First-principles data

RPBE + Boltzmann transport with electron-phonon scattering run on cubic Ta (Im-3m) finished: phonon-limited resistivity at 295 K = 14.0 μΩ cm, electron mean free path at 295 K, as ρλ over the phonon-limited resistivity = 3.14 nm
PBEsol run on Co (P63/mmc), cleavage through a sheet of Y on Co sites in the (0001) plane, 4.78 Y per nm² or 1 per 4 primitive cells of the plane, neutral cell, cut between atomic planes 1.98 Å apart finished: rigid separation energy (at a rigid opening of 2.2 Å) = 3.992 J/m², rigid separation energy (rigidly separated, far apart) = 4.372 J/m²
ωB97M-V//ωB97X-D3(BJ) run on gaseous Mg(vinyl)Cl, name: chloro(vinyl)magnesium finished: change in the cation's energy on relaxing from the neutral's geometry = -0.91 eV
r²SCAN with semicore states run on amorphous InGaZnO4 of low density (5.53 g/cm³), O atom (bonded to 2 Ga and 1 Zn at 1.82 to 1.97 Å), defect-free, quenched sample 7 (remark: such values missed their lab check; a learned potential made the glass) finished: quadrupole coupling C_Q of ¹⁷O = 5.88 MHz
harmonic transition-state theory on r²SCAN+rVV10//rev-vdW-DF2 run on reaction Ir(MeCp)(cod)* + O* → Ir(MeCp)* + cyclo[CH(O)CH2CH2CHCHCH2CH2CH]* on Ir(211), cod: 1,5-cyclooctadiene (remark: the same calculation in rev-vdW-DF2 missed its lab check on barriers; a much lower path may exist) finished: log10 of the forward rate constant in s⁻¹ (200 °C, per site at unit coverages) = -20.0, log10 of the forward rate constant in s⁻¹ (300 °C, per site at unit coverages) = -13.9, log10 of the forward rate constant in s⁻¹ (400 °C, per site at unit coverages) = -9.7, log10 of the backward rate constant in s⁻¹ (300 °C, per site at unit coverages) = -19.0
r²SCAN+rVV10+SOC run on Bi-for-S substitution in a freestanding 2H-phase MoS2 monolayer (remark: such values missed their lab check) finished: transition level above valence band (+1/0) = -0.06 eV, transition level below conduction band (+1/0) = 1.79 eV, transition level relative to the vacuum level (+1/0) = -6.18 eV, transition level above valence band (0/-1) = 0.94 eV, transition level below conduction band (0/-1) = 0.79 eV, transition level relative to the vacuum level (0/-1) = -5.19 eV
r²SCAN+rVV10 run on gallium-doped tetragonal Hf0.5Zr0.5O2 (space group P42/nmc) with Ga on 12.5% of its cation sites and compensating vacancies on 3.12% of its O sites, epitaxially strained to the (111) plane of the polar phase at +2% biaxial strain, in its own lowest-energy orientation, single Hf14Zr14Ga4O62 SQS (remark: the tetragonal cell is distorted, and is tetragonal only on average) finished: volume per cation site = 33.72 Å³, mean in-plane stress (positive if tensile) = 4.2 GPa
B2GP-PLYP-D3(BJ)//ωB97X-D3(BJ) run on gas-phase ion-pair formation e⁻ + SnCl4(NCMe) → SnCl3(NCMe)⁺ + Cl⁻ + e⁻, NCMe: acetonitrile (remark: not checked against measurements) finished: thermochemical threshold energy at 0 K = 6.59 eV
rev-vdW-DF2 run on reaction Ru(CH2CHCHCH2)(CO)3(g) → Ru(s) + 4 C(s) + 3/2 CO2(g) + 3/2 CH4(g) (remark: this method missed its lab check, putting depositions too far uphill) finished: electronic reaction energy = -3.34 eV, reaction free energy with each gas at 1 bar (200 °C) = -4.27 eV, reaction free energy with each gas at 1 bar (300 °C) = -4.46 eV, reaction free energy with each gas at 1 bar (400 °C) = -4.63 eV
RPBE//rev-vdW-DF2 run on splitting of chemisorbed OSiO into adsorbed SiO and an oxygen adatom on Si-terminated CoSi2(111) finished: activation barrier from the adsorbed reactant = 1.41 eV
transition-state theory on r²SCAN+rVV10 run on hydroxylated (0001) surface of hexagonal La2O3 with 10.0 OH groups per nm², reaction HfCl4 → HfCl3* + Cl*, supercell area 1.20 nm², p_gas = 10 Pa (remark: this method missed its lab check on sticking probabilities; other bonds change too; the slab has a lower form; the surface has many forms, and lower ones may exist) finished: log10 of the reverse rate constant in s⁻¹ (250 °C) = 3.0
r²SCAN run on interstitial B at the metastable form of the coincidence interface of IrAl(110) with O-terminated α-quartz SiO2(0001), Γ = 1/1.27 atoms/nm², 10:6 interface supercell, twisted by 0°, SiO2 lattice strained 1.4% and -0.6% (remark: not checked against measurements; an idealized interface, with no sites tried inside the SiO2; the partner has distorted; the clean interface may be only metastable; the host has moments that may be an artifact; the conductor would break within itself first; the fracture surfaces are metastable; the bare oxygen-rich face may have a lower form) finished: free-surface segregation energy from an interstitial site in bulk IrAl (negative if bound) (solute on the IrAl fracture surface) = -5.51 eV
rev-vdW-DF2 run on Al(CH3)2Cl2* + Ir(CO)3* -> Ir(CH3)(CO)3* + Al(CH3)Cl2* on Al/Ir-terminated IrAl (110) (remark: this method missed its lab check; further bonds break past the saddle) finished: activation barrier from the separately adsorbed reactants = 1.33 eV
PBEsol on rescaled r²SCAN geometries run on OsAl (Pm-3m), C trapped at a vacancy of Os, C next to 2 Al and 3 Os (remark: not checked against measurements) finished: binding energy of interstitial C to the vacancy (positive if they attract, without zero-point energy) = 0.15 eV, binding energy of interstitial C to the vacancy (positive if they attract, with zero-point energy from r2SCAN) = 0.15 eV
ωB97M-V/C-PCM//B3LYP-D4 with no outer waters run on the aqueous equilibrium [Ni(C3H2O4)(H2O)4] + C3H2O4²⁻ ⇌ [Ni(C3H2O4)2(H2O)2]²⁻ + 2 H2O, ligand, in any protonation state: malonate (remark: the same calculation in ωB97M-V/SMD missed its lab check) finished: log10 of the binding constant at 25 °C = 13.7
PBE0-D3(BJ)/SMD//B3LYP-D4 with no outer waters run on aqueous conversion of [Ta(C5H7O2)(OH)4] (octahedral, singlet, ligand bound by 2 carbonyl O) to [Ta(C5H7O2)(OH)4(H2O)] (pentagonal bipyramidal, singlet, ligand bound by 2 carbonyl O), balanced by liquid water; ligand, in any protonation state: acetylacetonate (remark: not checked against measurements) finished: standard Gibbs energy change at 25 °C = 40.1 kJ/mol